Calculated properties

formula, symmetry, case, method, remark, principal component of A(¹⁷⁷Hf) with the smallest absolute value [MHz], ¹⁷⁷Hf principal hyperfine coupling constant (middle by magnitude) [MHz], ¹⁷⁷Hf principal hyperfine coupling constant (largest in magnitude) [MHz]
monoclinic hafnium dioxide, P21/c, "F(O) defect, charge 0, spin 1/2, on the O site with 3 Hf at a mean 2.08 Å, about C1 symmetry, nucleus: Hf with 7 O at 2.06 to 2.28 Å, 3.27 Å from the atom with the most spin", HSE, "hardly checked against measurements for such a metal; the orbital term is left out, and may be large; the isotropic part lacks core polarization", -1.89, -7.80, -9.97